Calculated properties

formula	symmetry	case	method	remark	electron band mass [m0]
K4CuAgSbBi	Cm	-	EV93	-	0.37
trigonal Ca₂CN₂H₂	P3̄m1	constrained to the Sr₂CN₂H₂ lattice	hybrid DFT (HSE06)	-	0.90
monoclinic Hf₃S₅Se	Cm	-	rev-vdW-DF2	doubtful	0.54
triclinic CrF₆Pt	P1̄	constrained to the CuPtF₆ lattice	hybrid DFT (HSE06)	doubtful	1.38
cubic HfO₆Pb₂Zr	Fm3̄m	constrained to the Pb₂HfTiO₆ lattice	DFT-PBEsol	-	0.25
monoclinic ordered Hg₀.₆Zn₀.₄S	Cm	-	DFT-PBEsol	doubtful: the gap is so narrow that the bands may be inverted	0.04
triclinic C₅H₄N₂O₃Se₂	P1̄	-	DFT (LDA)	-	2.65
monoclinic Br₄GeLa₄Si	P2/m	shear strain of +2.4% between the [100] and [010] directions	rev-vdW-DF2	doubtful: the gap is so narrow that the bands may be inverted	0.32